Crystal; Space group; Method; Result
PbAgTlCl₄; P2₁/m; r²SCAN+rVV10; "mean Bader effective charge Q_B of Tl 0.76 e; mean Bader effective charge Q_B of Ag 0.53 e; mean Bader effective charge Q_B of Pb 1.34 e; mean Bader effective charge Q_B of Cl -0.66 e"
CaIn2SnCl6; R3; r²SCAN+rVV10; "n-type DOS effective mass 3.0 m_0; conduction band effective density of states N_c at room temperature 1.3e+20 cm^-3; CB1–CB2 separation 0.46 eV; m_h 1.5 m_0; density-of-states mass m_d* for holes 1.3 m_0; effective density of states in the valence band at room temperature 3.8e+19 cm^-3"
TiLa₂CaO₆; P2₁/c; r²SCAN shifted to the HSE06 gap; "principal refractive index at 589 nm (axis inclined 47° to c) 2.10; index of refraction for b-polarized light (589 nm) 2.13; n (λ = 589 nm, E at 13° to a) 2.15"
C₆H₁₂O; Pc; r²SCAN+rVV10 shifted to the HSE06 gap; "direct absorption edge (α = 1 μm⁻¹) 7.51 eV; computed absorption onset energy minus bandgap 0.35 eV; direct absorption edge (α = 10 μm⁻¹) 8.12 eV; direct absorption coefficient at 589 nm 0.00 per μm; photovoltaic efficiency limit of a 0.5 μm film from direct optical transitions 0.0 %"
ZnVO₅P; C2/c; r²SCAN+U; E_f -2.4 eV/atom
NH₄VBr₃; P6₃; r²SCAN+U+rVV10; "closest N–H contact distance 1.02 angstrom; closest H–Br contact distance 2.43 angstrom; closest V–Br contact distance 2.64 angstrom"
In₂Au₄Y₃; Amm2; r²SCAN; "plasma frequency 3.61 eV; r.m.s. Fermi speed 4.30 ×10⁵ m/s; figure of merit ρ_0λ 18.8 ×10⁻¹⁶ Ω m²; lowest free-carrier plasma energy 2.40 eV; maximum plasma frequency 5.08 eV; figure of merit ρλ along the optimal transport axis 9.65 ×10⁻¹⁶ Ω m²"
LiPuCl6; P-31m; r²SCAN+rVV10; unsigned on-site spin magnetic moment (Pu, w/ SOC) 2.95 Bohr magnetons
Ni12SnB5; Immm; r²SCAN; "plasma frequency 2.79 eV; r.m.s. Fermi speed 2.34 ×10⁵ m/s; figure of merit ρ_0λ 15.9 ×10⁻¹⁶ Ω m²; lowest free-carrier plasma energy 2.53 eV; maximum plasma frequency 3.14 eV; figure of merit ρλ along the optimal transport axis 13.0 ×10⁻¹⁶ Ω m²"
AuGaTe2; P1; r²SCAN + SOC; "valence-band spin splitting 200 meV; spin splitting of the conduction band 47 meV; spin-splitting coefficient α for conduction electrons 0.64 eV Å"
In₂Au₇Sr₂; C2/m; r²SCAN; atomic volume 23 Å³/atom
Ta₂ZrB₆; P6/mmm; r²SCAN; "bandwidth of hyperbolic dispersion 0.00 eV; average interband ε₂ between 800 and 2500 nm 28"
Pt₄Sc₃Si₄; Immm; r²SCAN; "plasma frequency 3.03 eV; r.m.s. Fermi speed 4.28 ×10⁵ m/s; figure of merit ρ_0λ 25.5 ×10⁻¹⁶ Ω m²; lowest free-carrier plasma energy 2.20 eV; maximum plasma frequency 3.63 eV; figure of merit ρλ along the optimal transport axis 19.2 ×10⁻¹⁶ Ω m²"
K2Y2NpO6; C2/m; HSE06; computed min. direct gap 3.63 eV
GaMg₂PN₄; Pmn2₁; r²SCAN shifted to the HSE06 gap; "refractive index for 589 nm light polarised parallel to the a-axis 2.11; index of refraction for b-polarized light (589 nm) 2.04; refractive index n_c at 589 nm 2.06"
LiAsF₆·H₂O; Imma; r²SCAN shifted to the HSE06 gap; "refractive index extrapolated to infinite wavelength 1.40; high-frequency dielectric constant 1.97; 589 nm refractive index 1.41; Δn (long-wavelength limit) 0.016; Δn(589 nm) 0.015; Abbe number V_d 98"
AlMgSi; P4/nmm; r²SCAN; "mean atoms-in-molecules (AIM) basin volume for Mg 7.0 Å³; mean atoms-in-molecules (AIM) basin volume for Al 9.2 Å³; mean atoms-in-molecules (AIM) basin volume for Si 37.4 Å³"
CuGeO3; C2/m; r²SCAN+U+rVV10; maximum sphere-projected spin moment 0.72 Bohr magnetons
Cu2TaF8; P-3m1; r²SCAN+U; "mean Bader effective charge Q_B of Cu 1.17 e; mean Bader effective charge Q_B of Ta 3.28 e; mean Bader effective charge Q_B of F -0.70 e"
NaLuTe2; P-3m1; r²SCAN+rVV10 shifted to the HSE06 gap; "RI at 589 nm (polarization ⊥ c) 2.99; refractive index n_c at 589 nm 2.70"
Mn₂LaCaO₆; P2₁/m; r²SCAN+U; "number of electrons in occupied 5d states per La atom 1.2; band center ε_5d − E_F of occupied La states -4.04 eV; number of electrons in occupied 4f states per La atom 0.2; band center ε_4f − E_F of occupied La states -3.02 eV; number of electrons in occupied 3d states per Mn atom 4.8; band center ε_3d − E_F of occupied Mn states -4.57 eV"
BaIn2As2; P21/m; r²SCAN+rVV10; atomic volume 29 Å³/atom
FeMnV₃; C2/m; r²SCAN; atomic volume 12 Å³/atom
Sn₃Zr₅S; P6₃/mcm; r²SCAN; "mean Bader effective charge Q_B of Zr 1.24 e; mean Bader effective charge Q_B of Sn -1.58 e; mean Bader effective charge Q_B of S -1.47 e"